Simulation summary

HISS predicts that the (101) surface of RaFAt [P4/nmm] (8.3 Å film) has an E<sub>vac</sub> − E<sub>VBM</sub> of 4.86 eV.
DFT-HSE06 predicts that the (1 0 0) facet of SrO<sub>2</sub> [Immm] (10.5 Å thick layer) has an E<sub>vac</sub> − E<sub>VBM</sub> of 4.13 eV.